Formula, System, Functional, Remark, Shortest bond from adsorbate F to surface Hf [Å], Shortest bond from adsorbate H to surface O [Å], "Shortest hydrogen bond (O-H···F, from the surface's H to the acceptor) [Å]"
"HF/monoclinic HfO2(001) adsorption system, bare surface", "coverage 0.95 per nm², reacted: split into F (on Hf) and H (on O), 1 F-H bond opened", r2SCAN+rVV10, "the surface is metastable, as it has a lower form", 1.95, 0.97, 1.95